Ca2ScPt7As3 (space group I-4m2) / r2SCAN / real part of the relative permittivity at 633 nm: -2.3 / ε″(633 nm): 22
In7Ga2Bi2 (space group C2/m) / r2SCAN / real part of the relative permittivity at 633 nm: -36 / ε″(633 nm): 25
ZrTiC2 (space group R-3m) / r2SCAN / real part of the relative permittivity at 633 nm: 5.2 / ε″(633 nm): 16
YIrZn (space group P-62m) / r2SCAN / real part of the relative permittivity at 633 nm: -2.8 / ε″(633 nm): 23
Ca2Ni4AlSn3 (space group P-4m2) / r2SCAN / real part of the relative permittivity at 633 nm: -4.4 / ε″(633 nm): 12
VMn3Rh4 (space group Pmmm) / r2SCAN / real part of the relative permittivity at 633 nm: -3.2 / ε″(633 nm): 29
SrIr2GaGe (space group P4/nmm) / r2SCAN / real part of the relative permittivity at 633 nm: -0.63 / ε″(633 nm): 21
Co2NiPdN (space group P4/mmm) / r2SCAN / real part of the relative permittivity at 633 nm: 0.89 / ε″(633 nm): 20
Y2HfAl9 (space group P4/mmm) / r2SCAN / real part of the relative permittivity at 633 nm: 5.4 / ε″(633 nm): 24
Ta3C2 (space group P-3m1) / r2SCAN / real part of the relative permittivity at 633 nm: 3.0 / ε″(633 nm): 21
Sc2Ir5P2 (space group P4/mmm) / r2SCAN / real part of the relative permittivity at 633 nm: 9.9 / ε″(633 nm): 32
Mg3Al (space group Imm2) / r2SCAN / real part of the relative permittivity at 633 nm: -34 / ε″(633 nm): 14